PBE0 run on α-Bi2O3 finished: formation energy per atom = -1.13 eV/atom; vs experiment: formation enthalpy = -577 kJ/mol (298 K)
LAK run on C15 GdRh2 finished: unit-cell parameter a = 7.662 Å; vs experiment: a = 7.514 Å (C15 Cu2Mg type)